First-principles data

According to PBEsol, TiPtSi2 (space group Pmmm) (-3.6% uniaxial strain along [010], other dimensions held) has an electronic density of states near the Fermi level (within about 0.4 eV) of 0.542 states/eV per atom and an axial stress under uniaxial loading (tensile positive) of -9.212 GPa.
At the WC level, AuBi (space group P3m1) shows an electronic density of states near the Fermi level (within about 0.4 eV) of 0.472 states/eV per atom.
At the PBE+D3(BJ) level, W2MoReSe8 (space group P3m1) (at 2 GPa) shows an electronic density of states near the Fermi level (within about 0.4 eV) of 0.249 states/eV per atom and a largest on-site spin moment of 0.000 μB.
At the WC level, Hf5CuSn3 (space group P6_3/mcm) (+2% biaxial strain in the (0001) plane) shows an electronic density of states near the Fermi level (within about 0.4 eV) of 0.720 states/eV per atom.
According to PBEsol, HfTi6C2N5 (space group R3m) (-3.6% biaxial strain in the (0001) plane, other dimensions held) has an electronic density of states near the Fermi level (within about 0.4 eV) of 0.301 states/eV per atom, a strain energy per atom of 58.41 meV atom⁻¹ and a mean in-plane normal stress in the tension-positive convention of -28.53 GPa.
According to PBEsol, FePt2Mn (space group Pmmm) (-1% uniaxial strain along [010]) has an electronic density of states near the Fermi level (within about 0.4 eV) of 0.680 states/eV per atom, a largest on-site spin moment of 3.396 μB, a strain energy per atom of 0.872 meV atom⁻¹ and an axial stress under uniaxial loading (tensile positive) of -2.025 GPa.
According to AM05, Fe3Ir6GeSi2 (space group P-3m1) (on the lattice of Fe3Co6GeSi2) has an electronic density of states near the Fermi level (within about 0.4 eV) of 0.932 states/eV per atom, a degree of spin polarisation around E_F of -38.82 % and a largest on-site spin moment of 2.325 μB.
According to vdW-DF, Co2Pd3Si10 (space group I4/mmm) (+1.6% biaxial strain in the (001) plane) has an electronic density of states near the Fermi level (within about 0.4 eV) of 0.337 states/eV per atom and a mean in-plane normal stress in the tension-positive convention of 1.159 GPa.